{"compound": "Fe₃Co₂Ir₄ intermetallic", "space_group": "No. 12", "method": "r2SCAN", "DOS at E_F with SOC [per eV per atom]": 0.75, "atomization energy per atom with SOC [eV atom⁻¹]": 5.45}
{"compound": "Y₅Ru₂Au intermetallic", "space_group": "No. 140", "method": "r2SCAN", "DOS at E_F with SOC [per eV per atom]": 0.74}
{"compound": "ScPtGa2", "space_group": "Cmcm", "method": "r2SCAN", "DOS at E_F with SOC [per eV per atom]": 0.35}
{"compound": "cesium gold bromide (Cs₄AuBr₇)", "space_group": "No. 12", "method": "r2SCAN+rVV10", "DOS at E_F with SOC [per eV per atom]": 0.08}
{"compound": "Y2Ir4Ge3Si", "space_group": "P-4m2", "method": "r2SCAN", "DOS at E_F with SOC [per eV per atom]": 0.49}
{"compound": "Au₃Bi₄ intermetallic", "space_group": "No. 12", "method": "r2SCAN+rVV10", "DOS at E_F with SOC [per eV per atom]": 0.45}
{"compound": "Rh4Sb3Te5", "space_group": "R3", "method": "r2SCAN", "DOS at E_F with SOC [per eV per atom]": 0.39}
{"compound": "TaCrAl", "space_group": "Amm2", "method": "r2SCAN", "DOS at E_F with SOC [per eV per atom]": 0.56, "atomization energy per atom with SOC [eV atom⁻¹]": 5.03}
{"compound": "antiperovskite NTi₃Tl", "method": "r2SCAN", "DOS at E_F with SOC [per eV per atom]": 0.45}
{"compound": "MgPd₃Sn₃ intermetallic", "space_group": "No. 148", "method": "r2SCAN", "DOS at E_F with SOC [per eV per atom]": 0.26}
{"compound": "HfCu4Au", "space_group": "F-43m", "method": "r2SCAN", "DOS at E_F with SOC [per eV per atom]": 0.57}
{"compound": "AsGe₃Sc₈Te₄", "space_group": "No. 166", "method": "r2SCAN", "DOS at E_F with SOC [per eV per atom]": 0.21}
{"compound": "TaAlB4", "space_group": "Immm", "method": "r2SCAN", "DOS at E_F with SOC [per eV per atom]": 0.15, "atomization energy per atom with SOC [eV atom⁻¹]": 6.35}
{"compound": "Ti₂Rh₅Pt intermetallic", "space_group": "No. 55", "method": "r2SCAN", "DOS at E_F with SOC [per eV per atom]": 0.62, "atomization energy per atom with SOC [eV atom⁻¹]": 5.83}
{"compound": "Hf₂NiRu intermetallic", "space_group": "No. 123", "method": "r2SCAN", "DOS at E_F with SOC [per eV per atom]": 0.62, "atomization energy per atom with SOC [eV atom⁻¹]": 6.28}
{"compound": "calcium magnesium gold germanide (Ca₃MgAu₆Ge₄)", "space_group": "No. 44", "method": "r2SCAN", "DOS at E_F with SOC [per eV per atom]": 0.22}
{"compound": "Mn₂NiPt₉ intermetallic", "space_group": "No. 123", "method": "r2SCAN", "DOS at E_F with SOC [per eV per atom]": 0.93, "atomization energy per atom with SOC [eV atom⁻¹]": 5.13}
{"compound": "strontium platinum arsenide (SrPtAs₂)", "space_group": "No. 10", "method": "r2SCAN", "DOS at E_F with SOC [per eV per atom]": 0.11}
{"compound": "Sc₄RhIr₃ intermetallic", "space_group": "No. 139", "method": "r2SCAN", "DOS at E_F with SOC [per eV per atom]": 0.22, "atomization energy per atom with SOC [eV atom⁻¹]": 6.16}
{"compound": "La4RhIr2", "space_group": "C2/m", "method": "r2SCAN", "DOS at E_F with SOC [per eV per atom]": 0.59, "atomization energy per atom with SOC [eV atom⁻¹]": 5.50}
{"compound": "Pt3Zn2Al", "space_group": "P-3m1", "method": "r2SCAN", "DOS at E_F with SOC [per eV per atom]": 0.40, "atomization energy per atom with SOC [eV atom⁻¹]": 4.36}
{"compound": "potassium silver vanadium telluride (KAg₃VTe₄)", "space_group": "No. 160", "method": "r2SCAN+rVV10", "DOS at E_F with SOC [per eV per atom]": 0.34}
{"compound": "plutonium tungsten boride (PuWB₄)", "space_group": "No. 55", "method": "r2SCAN", "DOS at E_F with SOC [per eV per atom]": 0.44}
{"compound": "BaRh₂Sn intermetallic", "space_group": "No. 59", "method": "r2SCAN", "DOS at E_F with SOC [per eV per atom]": 0.64}